DFT results

Br adsorbed on clean Si(100)-p(2×2) with tilted dimers, 13.5 atoms/nm², 1.18 nm² cell / r2SCAN+rVV10 (remark: a rebuilt layer, which a real surface needn't reach; from a provisional projection) / mean ICOHP per Br–Si bond, added Br with 1 Si neighbours -6.26 eV / mean Br-Si bond order (ICOBI) for added Br bonded to 1 Si 0.90